Q: What does DFT-PBEsol give for MoV5N6 in No. 189?
A: The calculated band gap is 0.00 eV.

Q: What does PBEsol+D3(BJ) give for Ca3SrO4 in No. 221 (+1% (001) biaxial strain)?
A: The calculated band gap is 3.12 eV.

Task: estimate the r2SCANh result for InGa2AlAs4 in Pmm2 (+1.6% biaxial strain in the (001) plane).
Answer: calculated band gap 1.27 eV

Task: estimate the DFT-HSE06 result for W2Ru3Al3 in P-6m2 (on the lattice of W2Ru3Ir3).
Answer: calculated band gap 0.00 eV

Q: What does PBEsol+DMFT give for spinel Ti2MgO4?
A: The calculated band gap is 0.00 eV.

Q: What does DFT-r2SCAN give for Mg2SnZn2O5 in R3m?
A: The calculated band gap is 0.00 eV.

Task: estimate the DFT-HSE06 result for In2La3 in No. 71 (-3.6% (010) biaxial strain).
Answer: calculated band gap 0.00 eV

Q: What does DFT-r2SCAN give for ZnY3N in Pmmm (on the lattice of MgY3N)?
A: The calculated band gap is 0.00 eV.

Task: estimate the B3LYP result for ScCsSe2 in No. 166.
Answer: calculated band gap 2.64 eV

Q: What does DFT-PBEsol give for cinnabar cadmium telluride (-1.2% (10-10) biaxial strain) (remark: doubtful: the gap is so narrow that the bands may be crossed or inverted)?
A: The calculated band gap is 0.12 eV.
Experimentally, unstrained CdTe (cubic, F-43m) has a band gap of 1.45 eV.

Task: estimate the DFT-PBEsol result for Al3Fe2Mn in No. 123 (8 GPa).
Answer: calculated band gap 0.00 eV

Task: estimate the AM05 result for silver(II) sulfate (AgSO4) in No. 2 (+3% (010) biaxial strain).
Answer: calculated band gap 0.00 eV